Computed values

PBEsol gives Sc2SbBr2 in P-3m1 an average volume per atom of 26.7 Å³ per atom. r2SCAN predicts that CoLi₄H₄ in I4/m has an average volume per atom of 8.2 Å³ per atom.